1. As4 Cd1 In4 Se1 in R3m, rhombohedral: DFT (r2SCAN) formation energy per atom -0.46 eV atom⁻¹
2. Cu1 Ge2 Y3 in Pnma, orthorhombic: r²SCAN+rVV10 formation energy per atom -0.84 eV atom⁻¹
3. La3Pt4Zn7 in C2/m: DFT (r2SCAN) formation energy per atom -0.78 eV atom⁻¹
4. luzonite Ga3AlAs4: hybrid DFT (HSE06) formation energy per atom -0.49 eV atom⁻¹
5. O7 Si2 Sr1 Ti1 in Cmcm, orthorhombic: DFT (r2SCAN) formation energy per atom -3.22 eV atom⁻¹
6. K2MnSe2 in Ibam: DFT (r2SCAN) formation energy per atom -1.30 eV atom⁻¹
7. NaZr2(PO4)3 in R-3c: r²SCAN+rVV10 formation energy per atom -2.97 eV atom⁻¹
8. Ca15 Sb16 Sr8 Ti1 in Cm, monoclinic: HSEsol formation energy per atom -1.14 eV atom⁻¹